First-principles data

We ran r2SCAN+rVV10 on Bi2CuLa (space group I4/mmm, tetragonal) and found that its total magnetic moment per atom is 0.00 μ_B/atom.
We ran r2SCAN+rVV10 on elpasolite GaKRb2F6 and found that its total magnetic moment per atom is 0.00 μ_B/atom.
When InBi2Cl (space group R3m) is calculated with r²SCAN, the total magnetic moment per atom is 0.00 μ_B/atom.
We ran r²SCAN on Al7Cu4Ru (space group R-3m, rhombohedral) and found that its total magnetic moment per atom is 0.00 μ_B/atom.
We ran r2SCAN+rVV10 on InRbSb2Te4 (space group R-3m, rhombohedral) and found that its total magnetic moment per atom is 0.00 μ_B/atom.
We ran r2SCAN+rVV10 on ordered InSe0.5S0.5 (space group C2/c, monoclinic) and found that its total magnetic moment per atom is 0.00 μ_B/atom.
We ran r²SCAN on Li15Ge4 (space group I-43d) and found that its total magnetic moment per atom is 0.00 μ_B/atom.
We ran PBEsol on ZnRu2Sc (space group Fm-3m, cubic) and found that its total magnetic moment per atom is 0.00 μ_B/atom.
When InTa2S4 (space group Imm2) is calculated with r²SCAN, the total magnetic moment per atom is 0.00 μ_B/atom.
We ran r2SCAN+rVV10 on CaCuSbF (space group P4/nmm) and found that its total magnetic moment per atom is 0.00 μ_B/atom.
When TaTl3O4 (space group P63/m, hexagonal) is calculated with r²SCAN, the total magnetic moment per atom is 0.00 μ_B/atom.
We ran r2SCAN+rVV10 on NaI3Br3 (space group P-1, triclinic) and found that its total magnetic moment per atom is 0.00 μ_B/atom.
When Rh2MnSc (space group Fm-3m, cubic) is calculated with r²SCAN, the total magnetic moment per atom is 1.12 μ_B/atom.
We ran r2SCAN+rVV10 on LiKP2O6 (space group P21/c, monoclinic) and found that its total magnetic moment per atom is 0.00 μ_B/atom.
We ran r2SCAN+rVV10 on PtPbF4 (space group I4/mcm, tetragonal) and found that its total magnetic moment per atom is 0.00 μ_B/atom.
We ran r2SCAN+rVV10 on AlZnSbS (space group R3m, rhombohedral) and found that its total magnetic moment per atom is 0.00 μ_B/atom.